Calculated properties

With LAK, we obtain for Ge2Sn3C3 (Pm, no. 6) a calculated band gap of 0.00 eV.